DFT results

Calculations on rhombohedral PbGa3Co4 in R-3m with r2SCAN yield an elastic stiffness c33 of 138.0 GPa, an elastic stiffness c44 of 33.68 GPa, a Poisson's ratio (Voigt–Reuss–Hill average) of 0.355, a longitudinal sound speed in the polycrystalline material of 4.391 km/s, an aggregate shear-wave velocity V_S of 2.081 km/s and a Debye temperature derived from elastic moduli of 294.3 K.
Calculations on rhombohedral AgCl3 in R-3m with GFN1-xTB (tight binding) yield an elastic stiffness c33 of 128.4 GPa, an elastic stiffness c44 of 1.41 GPa and a Poisson's ratio (Voigt–Reuss–Hill average) of 0.442.
With r2SCAN, we obtain for tetragonal Ni7LuCa2P3 in I-4m2 an elastic stiffness c33 of 194.9 GPa, an elastic stiffness c44 of 68.49 GPa, a Poisson's ratio (Voigt–Reuss–Hill average) of 0.308, a longitudinal sound speed in the polycrystalline material of 5.595 km/s, an aggregate shear-wave velocity V_S of 2.945 km/s and a Debye temperature derived from elastic moduli of 402.3 K.
With PBEsol, we obtain for tetragonal ZrHf4N4 in I4/m an elastic stiffness c33 of 437.2 GPa, an elastic stiffness c44 of 110.4 GPa, a Poisson's ratio (Voigt–Reuss–Hill average) of 0.271, a longitudinal sound speed in the polycrystalline material of 5.754 km/s, an aggregate shear-wave velocity V_S of 3.226 km/s and a Debye temperature derived from elastic moduli of 457.5 K.
With HSE06, we obtain for trigonal Ti4Si2CN in P-3m1 an elastic stiffness c33 of 390.0 GPa, an elastic stiffness c44 of 162.9 GPa, a Poisson's ratio (Voigt–Reuss–Hill average) of 0.212, a longitudinal sound speed in the polycrystalline material of 9.063 km/s, an aggregate shear-wave velocity V_S of 5.480 km/s and a Debye temperature derived from elastic moduli of 780.0 K.
Calculations on In4GaPSb4 in R3m with r2SCAN yield an elastic stiffness c33 of 93.38 GPa, an elastic stiffness c44 of 21.45 GPa, a Poisson's ratio (Voigt–Reuss–Hill average) of 0.295, a Vickers hardness H_V from an empirical formula of 3.373 GPa, a longitudinal sound speed in the polycrystalline material of 3.773 km/s and an aggregate shear-wave velocity V_S of 2.035 km/s.
Calculations on trigonal NiMnSe2O8 in P-3m1 with HSE12s (remark: not the ground state) yield an elastic stiffness c33 of 111.7 GPa, an elastic stiffness c44 of 23.64 GPa, a max. atomic spin moment m_s of 4.624 Bohr magnetons, a Poisson's ratio (Voigt–Reuss–Hill average) of 0.334, a longitudinal sound speed in the polycrystalline material of 5.723 km/s and an aggregate shear-wave velocity V_S of 2.860 km/s.
With PBEsol, we obtain for rhombohedral Al2Mg3O6 in R3m an elastic stiffness c33 of 278.4 GPa, an elastic stiffness c44 of 51.39 GPa, a Poisson's ratio (Voigt–Reuss–Hill average) of 0.346, a longitudinal sound speed in the polycrystalline material of 8.496 km/s, an aggregate shear-wave velocity V_S of 4.118 km/s and a Debye temperature derived from elastic moduli of 628.9 K.
Calculations on tetragonal Pd6Si in P4/mmm with PBEsol yield an elastic stiffness c33 of 267.4 GPa, an elastic stiffness c44 of 64.26 GPa, a Poisson's ratio (Voigt–Reuss–Hill average) of 0.354, a longitudinal sound speed in the polycrystalline material of 5.074 km/s, an aggregate shear-wave velocity V_S of 2.410 km/s and a Debye temperature derived from elastic moduli of 329.1 K.
With r2SCAN, we obtain for hexagonal Au2YMg in P63/mmc an elastic stiffness c33 of 153.4 GPa, an elastic stiffness c44 of 31.37 GPa, a Poisson's ratio (Voigt–Reuss–Hill average) of 0.344, a longitudinal sound speed in the polycrystalline material of 3.714 km/s, an aggregate shear-wave velocity V_S of 1.812 km/s and a Debye temperature derived from elastic moduli of 219.5 K.
Calculations on tetragonal CoIrScB2 in I-4m2 with r2SCAN yield an elastic stiffness c33 of 302.5 GPa, an elastic stiffness c44 of 125.5 GPa, a Poisson's ratio (Voigt–Reuss–Hill average) of 0.244, a longitudinal sound speed in the polycrystalline material of 6.324 km/s, an aggregate shear-wave velocity V_S of 3.681 km/s and a Debye temperature derived from elastic moduli of 542.6 K.
Calculations on In3Au2Co2Sb3 in P3m1 with PBEsol yield an elastic stiffness c33 of 126.9 GPa, an elastic stiffness c44 of 32.10 GPa, a Poisson's ratio (Voigt–Reuss–Hill average) of 0.373, a longitudinal sound speed in the polycrystalline material of 3.623 km/s, an aggregate shear-wave velocity V_S of 1.630 km/s and a Debye temperature derived from elastic moduli of 199.8 K.
Calculations on tetragonal Mg4Y3Sr in P4/mmm (at the lattice parameters of SrCa3Mg4) with PBEsol yield an elastic stiffness c33 of 34.52 GPa, an elastic stiffness c44 of 26.16 GPa, a Poisson's ratio (Voigt–Reuss–Hill average) of 0.234, a longitudinal sound speed in the polycrystalline material of 3.937 km/s, an aggregate shear-wave velocity V_S of 2.320 km/s and a Debye temperature derived from elastic moduli of 242.4 K.
With vdW-DF2, we obtain for rhombohedral BiGaMg2O6 in R3 an elastic stiffness c33 of 216.6 GPa, an elastic stiffness c44 of 63.27 GPa, a Poisson's ratio (Voigt–Reuss–Hill average) of 0.273, a longitudinal sound speed in the polycrystalline material of 6.110 km/s, an aggregate shear-wave velocity V_S of 3.416 km/s and a Debye temperature derived from elastic moduli of 496.0 K.
With r2SCAN, we obtain for La3AgN3 in P4/mmm an elastic stiffness c33 of 236.9 GPa, an elastic stiffness c44 of 52.86 GPa, a Poisson's ratio (Voigt–Reuss–Hill average) of 0.277, a longitudinal sound speed in the polycrystalline material of 5.224 km/s, an aggregate shear-wave velocity V_S of 2.901 km/s and a Debye temperature derived from elastic moduli of 363.1 K.
Calculations on tetragonal Mn4W2GeSi in P4/mmm with HSE12 yield an elastic stiffness c33 of 548.9 GPa, an elastic stiffness c44 of 105.6 GPa, a Poisson's ratio (Voigt–Reuss–Hill average) of 0.285, a longitudinal sound speed in the polycrystalline material of 6.393 km/s, an aggregate shear-wave velocity V_S of 3.507 km/s and a Debye temperature derived from elastic moduli of 507.0 K.
Calculations on trigonal NaKFrSb in P-3m1 with PBEsol yield an elastic stiffness c33 of 11.20 GPa, an elastic stiffness c44 of 8.22 GPa, a Poisson's ratio (Voigt–Reuss–Hill average) of 0.234, a longitudinal sound speed in the polycrystalline material of 2.307 km/s, an aggregate shear-wave velocity V_S of 1.359 km/s and a Debye temperature derived from elastic moduli of 129.3 K.
With PBEsol, we obtain for Lu2CrAlO6 in P4/mmm (remark: not the ground state) an elastic stiffness c33 of 446.1 GPa, an elastic stiffness c44 of 83.19 GPa, a max. atomic spin moment m_s of 2.291 Bohr magnetons, a Poisson's ratio (Voigt–Reuss–Hill average) of 0.277, a longitudinal sound speed in the polycrystalline material of 6.537 km/s and an aggregate shear-wave velocity V_S of 3.629 km/s.
Calculations on tetragonal GeSi7 in P-4m2 with GFN1-xTB (tight binding) yield an elastic stiffness c33 of 125.2 GPa, an elastic stiffness c44 of 54.52 GPa, a Poisson's ratio (Voigt–Reuss–Hill average) of 0.274, a Vickers hardness H_V from an empirical formula of 6.693 GPa, a longitudinal sound speed in the polycrystalline material of 7.523 km/s and an aggregate shear-wave velocity V_S of 4.200 km/s.
With rVV10, we obtain for Ag2IrCl6 in R-3 an elastic stiffness c33 of 29.81 GPa, an elastic stiffness c44 of 9.31 GPa and a Poisson's ratio (Voigt–Reuss–Hill average) of 0.331.
Calculations on rhombohedral ZnRh3La2 in R-3m with HSE06 yield an elastic stiffness c33 of 228.6 GPa, an elastic stiffness c44 of 22.86 GPa, a Poisson's ratio (Voigt–Reuss–Hill average) of 0.353, a longitudinal sound speed in the polycrystalline material of 4.089 km/s, an aggregate shear-wave velocity V_S of 1.946 km/s and a Debye temperature derived from elastic moduli of 244.6 K.
Calculations on ZrNiAgSi2 in I-4m2 with PBEsol yield an elastic stiffness c33 of 265.1 GPa, an elastic stiffness c44 of 74.67 GPa, a Poisson's ratio (Voigt–Reuss–Hill average) of 0.310, a longitudinal sound speed in the polycrystalline material of 6.043 km/s, an aggregate shear-wave velocity V_S of 3.168 km/s and a Debye temperature derived from elastic moduli of 428.3 K.
With r2SCAN, we obtain for Sc4CSb2 in I4/mmm an elastic stiffness c33 of 186.3 GPa, an elastic stiffness c44 of 29.11 GPa, a Poisson's ratio (Voigt–Reuss–Hill average) of 0.258, a longitudinal sound speed in the polycrystalline material of 5.475 km/s, an aggregate shear-wave velocity V_S of 3.125 km/s and a Debye temperature derived from elastic moduli of 375.1 K.
With PBEsol, we obtain for tetragonal MgRuBa2N in P4/mmm an elastic stiffness c33 of 259.0 GPa, an elastic stiffness c44 of 24.33 GPa, a Poisson's ratio (Voigt–Reuss–Hill average) of 0.298, a longitudinal sound speed in the polycrystalline material of 4.079 km/s, an aggregate shear-wave velocity V_S of 2.187 km/s and a Debye temperature derived from elastic moduli of 248.0 K.